DFT results

lithium hydride (Fm-3m, no. 225) by r2SCAN+rVV10, without spin-orbit coupling, averaged at 300 K, over all directions -> mean hole effective mass mh* 0.49 mₑ
SnTe3O8 (Ia-3) by r2SCAN, averaged at 300 K, over all directions -> mean hole effective mass mh* 13.07 mₑ